{"compound": "tetragonal Zn₅Al₂ intermetallic", "space_group": "P4/mbm, No. 127", "method": "DFT (r2SCAN)", "resistivity times mean free path along worst axis [×10⁻¹⁶ Ω m²]": 12.8}
{"compound": "triclinic In₅Ga₇ intermetallic", "space_group": "P1, No. 1", "method": "DFT (r2SCAN)", "resistivity times mean free path along worst axis [×10⁻¹⁶ Ω m²]": 15.7}
{"compound": "tetragonal Sm₂PdGa₁₂ intermetallic", "space_group": "P4/nbm, No. 125", "method": "DFT (r2SCAN)", "resistivity times mean free path along worst axis [×10⁻¹⁶ Ω m²]": 50.0}
{"compound": "Ba2Mg3InGe4", "space_group": "P-4m2", "method": "DFT (r2SCAN)", "resistivity times mean free path along worst axis [×10⁻¹⁶ Ω m²]": 334}
{"compound": "trigonal bismuth platinum telluride BiPt₂Te₃", "space_group": "P3̄m1, No. 164", "method": "r2SCAN+rVV10", "resistivity times mean free path along worst axis [×10⁻¹⁶ Ω m²]": 25.3}
{"compound": "tetragonal Pd₅AlSn intermetallic", "space_group": "P4/mmm, No. 123", "method": "DFT (r2SCAN)", "resistivity times mean free path along worst axis [×10⁻¹⁶ Ω m²]": 17.3}
{"compound": "hexagonal lanthanum silicide La₅Si₃", "space_group": "P6₃/mcm, No. 193", "method": "DFT (r2SCAN)", "resistivity times mean free path along worst axis [×10⁻¹⁶ Ω m²]": 51.7, "spin polarisation of current [%]": 15}
{"compound": "hexagonal Zr₂FeGa₃ intermetallic", "space_group": "P6₃/mmc, No. 194", "method": "DFT (r2SCAN)", "resistivity times mean free path along worst axis [×10⁻¹⁶ Ω m²]": 41.4}
{"compound": "orthorhombic chromium aluminum germanide CrAlGe", "space_group": "Fdd2, No. 43", "method": "DFT (r2SCAN)", "resistivity times mean free path along worst axis [×10⁻¹⁶ Ω m²]": 27.2}
{"compound": "trigonal Ti₄Ga₂CN", "space_group": "P3̄m1, No. 164", "method": "DFT (r2SCAN)", "resistivity times mean free path along worst axis [×10⁻¹⁶ Ω m²]": 27.0}
{"compound": "orthorhombic TeSe", "space_group": "Cmcm, No. 63", "method": "r2SCAN+rVV10", "resistivity times mean free path along worst axis [×10⁻¹⁶ Ω m²]": 9.66}
{"compound": "orthorhombic MoGaAl₄ intermetallic", "space_group": "Cmc2₁, No. 36", "method": "DFT (r2SCAN)", "resistivity times mean free path along worst axis [×10⁻¹⁶ Ω m²]": 23.7}